Simulation summary

Compound & Space group & System & Theory & Remark & Result \\
\hline
indium(III) phosphide & F-43m & decohesion at a (110) layer of interstitial hydrogen atoms, H sheet, 2.03 per nm² or 1 per 2 primitive cells of the plane, charge-balanced cell, cut between atomic planes 2.09 Å apart, In and P outermost on either side, post-cleavage relaxed surface with H & r²SCAN & - & Bader charge of H -0.45 e; shortest H-P distance 1.416 Å; height of H above the outermost host atom 0.65 Å; magnetic moment of H 0.00 μB \\
In-Ga-Zn oxide (amorphous, 2:3:1 metal atomic ratio) & - & Zn atom (bonded to 5 O; 2.48 Å from the defect) at interstitial H (charge +1; as a hydroxyl; nearest metals Zn at 2.5 Å, In at 2.7 Å, Zn at 2.7 Å, In at 2.8 Å and Ga at 3.1 Å) & r²SCAN & not checked against measurements; a learned potential made the glass; includes a lasting rearrangement of the glass; without the cell's charged background, about 0.2 eV higher per unit of positive charge; with the core hole its sign may differ & initial-state Zn 1s binding-energy shift (relative to its element's mean in the defect-free film) -0.34 eV; initial-state Zn 1s binding-energy shift (relative to the same atom without the defect) 0.01 eV \\